Computed values

1. Hf2Au [I4/mmm], r2SCAN structure: GGA-PBEsol ballistic conductance per area (across the (001) plane) 0.325 ×10¹⁵ S/m², ballistic conductance per area (across the (100) plane) 0.381 ×10¹⁵ S/m², ballistic conductance per area (across the (110) plane) 0.384 ×10¹⁵ S/m², ballistic conductance per area (across the (101) plane) 0.374 ×10¹⁵ S/m², ballistic conductance per area (across the (111) plane) 0.382 ×10¹⁵ S/m²
2. LaRu2Al2B [P4/mmm, No. 123], r²SCAN geometry: GGA-PBEsol ballistic conductance per area (across the (001) plane) 0.350 ×10¹⁵ S/m², ballistic conductance per area (across the (100) plane) 0.278 ×10¹⁵ S/m², ballistic conductance per area (across the (110) plane) 0.271 ×10¹⁵ S/m², ballistic conductance per area (across the (101) plane) 0.321 ×10¹⁵ S/m², ballistic conductance per area (across the (111) plane) 0.303 ×10¹⁵ S/m²
3. CaAg2Ge2 [I4/mmm], r2SCAN structure: r²SCAN ballistic conductance per area (across the (001) plane) 0.558 ×10¹⁵ S/m², ballistic conductance per area (across the (100) plane) 0.422 ×10¹⁵ S/m², ballistic conductance per area (across the (110) plane) 0.441 ×10¹⁵ S/m², ballistic conductance per area (across the (101) plane) 0.450 ×10¹⁵ S/m², ballistic conductance per area (across the (111) plane) 0.446 ×10¹⁵ S/m²
4. Ca4Rh3H12 [Im-3m], r2SCAN structure: r²SCAN ballistic conductance per area (across the (001) plane) 0.326 ×10¹⁵ S/m², ballistic conductance per area (across the (110) plane) 0.401 ×10¹⁵ S/m², ballistic conductance per area (across the (111) plane) 0.446 ×10¹⁵ S/m²
5. Ru2B3 [P63/mmc, No. 194]: HSE (remark: not checked against measurements) ballistic conductance per area (across the (0001) plane) 0.351 ×10¹⁵ S/m², ballistic conductance per area (across the (10-10) plane) 0.508 ×10¹⁵ S/m², ballistic conductance per area (across the (11-20) plane) 0.539 ×10¹⁵ S/m², ballistic conductance per area (across the (10-11) plane) 0.521 ×10¹⁵ S/m², ballistic conductance per area (mean over all planes) 0.510 ×10¹⁵ S/m²
6. rock-salt LuTe [Fm-3m, No. 225], r²SCAN geometry: GGA-PBEsol (remark: without dispersion, so weakly bound layers or chains may lie too far apart; the lattice has imaginary phonons at 295 K in one or more functionals) ballistic conductance per area (across the (001) plane) 0.595 ×10¹⁵ S/m², ballistic conductance per area (across the (110) plane) 0.667 ×10¹⁵ S/m², ballistic conductance per area (across the (111) plane) 0.700 ×10¹⁵ S/m²
7. HgTaS2 [R-3m, No. 166], r²SCAN geometry: LAK (remark: without dispersion, so weakly bound layers or chains may lie too far apart; the lattice has imaginary phonons at 295 K in one or more functionals) ballistic conductance per area (across the (0001) plane) 0.132 ×10¹⁵ S/m², ballistic conductance per area (across the (10-10) plane) 0.460 ×10¹⁵ S/m², ballistic conductance per area (across the (11-20) plane) 0.454 ×10¹⁵ S/m², ballistic conductance per area (across the (10-11) plane) 0.456 ×10¹⁵ S/m²
8. Y2CH2 [P-3m1], r2SCAN structure: GGA-PBEsol ballistic conductance per area (across the (0001) plane) 0.125 ×10¹⁵ S/m², ballistic conductance per area (across the (10-10) plane) 0.0984 ×10¹⁵ S/m², ballistic conductance per area (across the (11-20) plane) 0.0978 ×10¹⁵ S/m², ballistic conductance per area (across the (10-11) plane) 0.100 ×10¹⁵ S/m²
9. NaAg2 [Fd-3m, No. 227], r²SCAN geometry: GGA-PBEsol ballistic conductance per area (across the (001) plane) 0.548 ×10¹⁵ S/m², ballistic conductance per area (across the (110) plane) 0.540 ×10¹⁵ S/m², ballistic conductance per area (across the (111) plane) 0.523 ×10¹⁵ S/m²
10. β-LiSn [I41/amd], r2SCAN structure: GGA-PBEsol ballistic conductance per area (across the (001) plane) 0.370 ×10¹⁵ S/m², ballistic conductance per area (across the (100) plane) 0.362 ×10¹⁵ S/m², ballistic conductance per area (across the (110) plane) 0.383 ×10¹⁵ S/m², ballistic conductance per area (across the (101) plane) 0.364 ×10¹⁵ S/m², ballistic conductance per area (across the (111) plane) 0.383 ×10¹⁵ S/m²
11. LaNi2Si [R-3m, No. 166]: HSE (remark: not checked against measurements) ballistic conductance per area (across the (0001) plane) 0.368 ×10¹⁵ S/m², ballistic conductance per area (across the (10-10) plane) 0.735 ×10¹⁵ S/m², ballistic conductance per area (across the (11-20) plane) 0.718 ×10¹⁵ S/m², ballistic conductance per area (across the (10-11) plane) 0.735 ×10¹⁵ S/m², ballistic conductance per area (mean over all planes) 0.639 ×10¹⁵ S/m²
12. LaIrSi [P213, No. 198], r²SCAN geometry: HSE ballistic conductance per area (across the (001) plane) 0.204 ×10¹⁵ S/m², ballistic conductance per area (across the (110) plane) 0.218 ×10¹⁵ S/m², ballistic conductance per area (across the (111) plane) 0.227 ×10¹⁵ S/m²
13. SrNi3Ge2 [P63/mmc, No. 194]: r2SCAN + spin-orbit coupling (remark: not checked against measurements) ballistic conductance per area (across the (0001) plane) 0.133 ×10¹⁵ S/m², ballistic conductance per area (across the (10-10) plane) 0.716 ×10¹⁵ S/m², ballistic conductance per area (across the (11-20) plane) 0.695 ×10¹⁵ S/m², ballistic conductance per area (across the (10-11) plane) 0.696 ×10¹⁵ S/m², ballistic conductance per area (mean over all planes) 0.565 ×10¹⁵ S/m²
14. ScPtZn [Cmcm, No. 63], geometry optimized at the r²SCAN level, axis convention a < c < b: r2SCAN + spin-orbit coupling ballistic conductance per area (across the (111) plane) 0.546 ×10¹⁵ S/m²
15. Ni2AuSn4 [R-3m], r2SCAN structure: LAK ballistic conductance per area (across the (0001) plane) 0.369 ×10¹⁵ S/m², ballistic conductance per area (across the (10-10) plane) 0.623 ×10¹⁵ S/m², ballistic conductance per area (across the (11-20) plane) 0.602 ×10¹⁵ S/m², ballistic conductance per area (across the (10-11) plane) 0.621 ×10¹⁵ S/m²
16. La2Zn5Sn [Cmcm], r2SCAN structure, axes a < c < b: LAK ballistic conductance per area (across the (111) plane) 0.327 ×10¹⁵ S/m²
17. Ba3Rh4Ge16 [I4/mmm, No. 139], r²SCAN geometry: GGA-PBEsol ballistic conductance per area (across the (001) plane) 0.244 ×10¹⁵ S/m², ballistic conductance per area (across the (100) plane) 0.380 ×10¹⁵ S/m², ballistic conductance per area (across the (110) plane) 0.372 ×10¹⁵ S/m², ballistic conductance per area (across the (101) plane) 0.372 ×10¹⁵ S/m², ballistic conductance per area (across the (111) plane) 0.369 ×10¹⁵ S/m²
18. TiSi2-type TiGe2, a < b < c: r²SCAN (remark: not checked against measurements) ballistic conductance per area (across the (111) plane) 0.539 ×10¹⁵ S/m², ballistic conductance per area (mean over all planes) 0.527 ×10¹⁵ S/m²
19. Nb3Rh [Pm-3n], r2SCAN structure: r2SCAN + spin-orbit coupling ballistic conductance per area (across the (001) plane) 0.480 ×10¹⁵ S/m², ballistic conductance per area (across the (110) plane) 0.495 ×10¹⁵ S/m², ballistic conductance per area (across the (111) plane) 0.520 ×10¹⁵ S/m²
20. AgInSe2 [R-3m], r2SCAN structure: r²SCAN (remark: it has a gap, or nearly one, in some functional, so may be no metal; the lattice has imaginary phonons at 295 K in one or more functionals) ballistic conductance per area (across the (0001) plane) 0.0793 ×10¹⁵ S/m², ballistic conductance per area (across the (10-10) plane) 0.0621 ×10¹⁵ S/m², ballistic conductance per area (across the (11-20) plane) 0.0619 ×10¹⁵ S/m², ballistic conductance per area (across the (10-11) plane) 0.0615 ×10¹⁵ S/m²
21. BaZn2Si2 [I4/mmm, No. 139], r²SCAN geometry: GGA-PBEsol ballistic conductance per area (across the (001) plane) 0.232 ×10¹⁵ S/m², ballistic conductance per area (across the (100) plane) 0.311 ×10¹⁵ S/m², ballistic conductance per area (across the (110) plane) 0.292 ×10¹⁵ S/m², ballistic conductance per area (across the (101) plane) 0.300 ×10¹⁵ S/m², ballistic conductance per area (across the (111) plane) 0.290 ×10¹⁵ S/m²
22. antiperovskite Sc3AlC [Pm-3m], r2SCAN structure: GGA-PBEsol (remark: its Fermi surface is small, so slight doping could change this greatly) ballistic conductance per area (across the (001) plane) 0.0428 ×10¹⁵ S/m², ballistic conductance per area (across the (110) plane) 0.0395 ×10¹⁵ S/m², ballistic conductance per area (across the (111) plane) 0.0398 ×10¹⁵ S/m²
23. L10 PtZn: GGA-PBEsol (remark: not checked against measurements) ballistic conductance per area (across the (001) plane) 0.875 ×10¹⁵ S/m², ballistic conductance per area (across the (100) plane) 0.672 ×10¹⁵ S/m², ballistic conductance per area (across the (110) plane) 0.619 ×10¹⁵ S/m², ballistic conductance per area (across the (101) plane) 0.731 ×10¹⁵ S/m², ballistic conductance per area (across the (111) plane) 0.688 ×10¹⁵ S/m², ballistic conductance per area (mean over all planes) 0.716 ×10¹⁵ S/m²
24. Nb2Be17 [R-3m, No. 166], r²SCAN geometry: r²SCAN ballistic conductance per area (across the (0001) plane) 0.516 ×10¹⁵ S/m², ballistic conductance per area (across the (10-10) plane) 0.483 ×10¹⁵ S/m², ballistic conductance per area (across the (11-20) plane) 0.481 ×10¹⁵ S/m², ballistic conductance per area (across the (10-11) plane) 0.500 ×10¹⁵ S/m²
25. hexagonal WC: r²SCAN (remark: not checked against measurements) ballistic conductance per area (across the (0001) plane) 0.224 ×10¹⁵ S/m², ballistic conductance per area (across the (10-10) plane) 0.269 ×10¹⁵ S/m², ballistic conductance per area (across the (11-20) plane) 0.269 ×10¹⁵ S/m², ballistic conductance per area (across the (10-11) plane) 0.271 ×10¹⁵ S/m², ballistic conductance per area (mean over all planes) 0.267 ×10¹⁵ S/m²
26. Fe3Al2Si4 [Cmcm, No. 63], geometry optimized at the r²SCAN level, axis convention a < c < b: r²SCAN ballistic conductance per area (across the (001) plane) 0.0794 ×10¹⁵ S/m², ballistic conductance per area (across the (100) plane) 0.536 ×10¹⁵ S/m², ballistic conductance per area (across the (010) plane) 0.0842 ×10¹⁵ S/m², ballistic conductance per area (across the (110) plane) 0.514 ×10¹⁵ S/m², ballistic conductance per area (across the (101) plane) 0.505 ×10¹⁵ S/m², ballistic conductance per area (across the (011) plane) 0.0822 ×10¹⁵ S/m²
27. ZrCuGa [P63/mmc, No. 194], r²SCAN geometry: LAK (remark: the lattice has imaginary phonons at 295 K in one or more functionals) ballistic conductance per area (across the (0001) plane) 0.711 ×10¹⁵ S/m², ballistic conductance per area (across the (10-10) plane) 0.624 ×10¹⁵ S/m², ballistic conductance per area (across the (11-20) plane) 0.643 ×10¹⁵ S/m², ballistic conductance per area (across the (10-11) plane) 0.696 ×10¹⁵ S/m²
28. PbNbS2 [P63/mmc, No. 194], r²SCAN geometry: HSE ballistic conductance per area (across the (0001) plane) 0.135 ×10¹⁵ S/m², ballistic conductance per area (across the (10-10) plane) 0.375 ×10¹⁵ S/m², ballistic conductance per area (across the (11-20) plane) 0.356 ×10¹⁵ S/m², ballistic conductance per area (across the (10-11) plane) 0.377 ×10¹⁵ S/m²
29. ScCoB4 [Pbam], r2SCAN structure, axes c < a < b: r²SCAN ballistic conductance per area (across the (001) plane) 0.370 ×10¹⁵ S/m², ballistic conductance per area (across the (100) plane) 0.397 ×10¹⁵ S/m², ballistic conductance per area (across the (010) plane) 0.391 ×10¹⁵ S/m², ballistic conductance per area (across the (110) plane) 0.403 ×10¹⁵ S/m², ballistic conductance per area (across the (101) plane) 0.375 ×10¹⁵ S/m², ballistic conductance per area (across the (011) plane) 0.369 ×10¹⁵ S/m²
30. cubic TaN: TASK (remark: not checked against measurements; the lattice has imaginary phonons at 295 K in one or more functionals) ballistic conductance per area (across the (001) plane) 1.48 ×10¹⁵ S/m², ballistic conductance per area (across the (110) plane) 1.65 ×10¹⁵ S/m², ballistic conductance per area (across the (111) plane) 1.69 ×10¹⁵ S/m², ballistic conductance per area (mean over all planes) 1.62 ×10¹⁵ S/m²
31. CrB-type YGe, r2SCAN-relaxed structure, c < a < b: HSE ballistic conductance per area (across the (111) plane) 0.494 ×10¹⁵ S/m²
32. oP10-CrB4, r2SCAN-relaxed structure, c < a < b: r²SCAN ballistic conductance per area (across the (001) plane) 0.0928 ×10¹⁵ S/m², ballistic conductance per area (across the (100) plane) 0.206 ×10¹⁵ S/m², ballistic conductance per area (across the (010) plane) 0.170 ×10¹⁵ S/m², ballistic conductance per area (across the (110) plane) 0.193 ×10¹⁵ S/m², ballistic conductance per area (across the (101) plane) 0.134 ×10¹⁵ S/m², ballistic conductance per area (across the (011) plane) 0.118 ×10¹⁵ S/m²